SiC [F-43m, No. 216], in biaxial tension in (100), equal strains in the plane, free along its normal by DFT-r2SCAN (remark: not checked against measurements) => biaxial σ_ideal (true stress, first peak) 55.2 GPa, biaxial engineering strain ε_peak corresponding to the peak stress 28 %, ideal biaxial strength normalised to the biaxial modulus (σ_max/M) 0.119